crystal & system & method & remark & intrinsic coercive field from the path's steepest slope (forward) [MV/cm] & intrinsic coercive field from the path's steepest slope (backward) [MV/cm] \\
\hline
wz-Ga₀.₇₅Sc₀.₂₅N with a cation-site La concentration of 8.33% & zero stress, one Ga₃₂Sc₁₂La₄N₄₈ SQS supercell, coherent switching path through the planar layered-hexagonal structure & r2SCAN+rVV10 & this method missed its lab check; real films switch at far lower fields & 24.3 & 24.3 \\
wz-AlN with a cation-site B concentration of 16.7% & Al₄₀B₈N₄₈ SQS (one configuration), (0001) film strained biaxially by -1%, homogeneous +P to -P or reverse switching through the layered hexagonal structure & r²SCAN & the same calculation in r2SCAN+rVV10 missed its lab check; real films switch at far lower fields & 40.3 & 39.7 \\
vacancy-compensated Gd-doped Pca2₁ HfO₂, Gd on 6.25% of cation sites and vacancies on 1.56% of O sites & zero stress, one Hf₃₀Gd₂O₆₃ SQS supercell, coherent switching path through the t-phase & r²SCAN & the same calculation in r2SCAN+rVV10 missed its lab check; the tetragonal structure is distorted; real films switch at far lower fields & 15.4 & 11.5 \\
polar orthorhombic (Pca21) HfO2 with Gd on 6.25% of the cation sites, Si on 3.12% of the cation sites and compensating vacancies on 1.56% of the O sites & stress-free, one quasi-random Hf29Gd2SiO63 cell, uniform polarization reversal with oxygen crossing the cation planes, through Pbcm & r²SCAN & the same calculation in r2SCAN+rVV10 missed its lab check; real films switch at far lower fields & 21.1 & 23.0 \\
polar orthorhombic (Pca21) ZrO2 with Sn on 3.12% of the cation sites and uncompensated vacancies on 3.12% of the O sites & stress-free, one quasi-random Zr31SnO62 cell, uniform polarization reversal with oxygen crossing the cation planes, through Pbcm & r2SCAN+rVV10 & this method missed its lab check; real films switch at far lower fields & 12.6 & 11.1 \\
wurtzite AlN with 8.33% B on the cation sublattice, the B atoms filling neighboring basal planes in turn & Al₄₄B₄N₄₈ cell relaxed to zero stress, spatially uniform P reversal passing through the layered hexagonal configuration & GGA-PBEsol & the same calculation in r2SCAN+rVV10 missed its lab check; real films switch at far lower fields & 31.1 & 31.1 \\
polar orthorhombic (Pca21) Hf0.5Zr0.5O2 with Y on 12.5% of the cation sites and Ta on 12.5% of the cation sites & stress-free, one quasi-random Hf12Zr12Y4Ta4O64 cell, uniform polarization reversal with oxygen crossing the cation planes, through Pbcm & r2SCAN+rVV10 & this method missed its lab check; real films switch at far lower fields & 15.4 & 16.0 \\
Sn-doped polar orthorhombic (Pca2_1) HfO₂ with Sn on 3.12% of the cation sites and uncompensated vacancies on 3.12% of the O sites & zero stress, one Hf₃₁SnO₆₂ SQS supercell, coherent switching path through the t-phase & r2SCAN+rVV10 & this method missed its lab check; real films switch at far lower fields & 15.0 & 14.7 \\
wurtzite GaN with Ca on 12.5% of the cation sites and compensating vacancies on 4.17% of the N sites & stress-free, one quasi-random Ga42Ca6N46 cell, uniform polarization reversal through the layered hexagonal structure & DFT-LDA & the same calculation in r2SCAN+rVV10 missed its lab check; real films switch at far lower fields & 32.9 & 34.9 \\
wurtzite AlN with Zn on 33.3% of the cation sites and Ta on 16.7% of the cation sites & stress-free, one quasi-random Al24Zn16Ta8N48 cell, uniform polarization reversal through the layered hexagonal structure & GGA-PBEsol & the same calculation in r2SCAN+rVV10 missed its lab check; real films switch at far lower fields & 11.1 & 13.2 \\
polar orthorhombic (Pca21) Hf0.5Zr0.5O2 with Gd on 6.25% of the cation sites and compensating vacancies on 1.56% of the O sites & (001) film at -3% biaxial strain, one quasi-random Hf15Zr15Gd2O63 cell, uniform polarization reversal with the polar and spacer layers swapping roles & DFT-LDA & the same calculation in r2SCAN+rVV10 missed its lab check; real films switch at far lower fields & 10.3 & 7.8 \\
vacancy-compensated Sr-doped Pca2₁ HfO₂, Sr on 3.12% of cation sites and vacancies on 1.56% of O sites & ε = 0% (biaxial), (111) film, Hf₃₁SrO₆₃ SQS supercell, uniform P reversal along the tetragonal-mediated path & r2SCAN+rVV10 & this method missed its lab check; the tetragonal structure is distorted; real films switch at far lower fields & 19.1 & 12.0 \\